Simulation summary

At the r2SCAN level, interstitial oxygen at an asymmetric 86° grain boundary in hexagonal close-packed ruthenium, boundary planes (8 -9 1 5)/(4 -3 -1 -15) (143 sites prescreened with a machine-learned potential, this one at rank 3 from the most stable, 0.97 solute atoms per square nanometre) (remark: not checked against measurements) shows an impurity segregation energy from the most stable site in the ruthenium bulk (negative if the impurity is bound) of -2.10 eV.